DFT results

* Ta2VN3 (space group P3): DFT-PBEsol density of states within about 0.4 eV of the Fermi level 0.181 states/eV per atom
* Nb7MoN8 (space group Pmm2): DFT-PBE density of states within about 0.4 eV of the Fermi level 0.229 states/eV per atom